First-principles data

r2SCAN predicts that NaReO<sub>4</sub> (sodium rhenate(VII)) in Cmcm has an enthalpy of formation of -1.95 eV/atom. Experiment gives NaReO4 (I41/a) a formation enthalpy of -249.4 kcal/mol, or -1.803 eV/atom (298 K).
r2SCAN+rVV10 gives Co<sub>3</sub>O<sub>4</sub> (cobaltosic oxide) in P2/m a calculated band gap of 0.95 eV.
HSE06 gives AgBO<sub>2</sub> (silver metaborate) in I-42d a calculated band gap of 2.88 eV.
r2SCAN gives NaLi<sub>2</sub>AlH<sub>6</sub> in R-3 an enthalpy of formation of -0.31 eV/atom.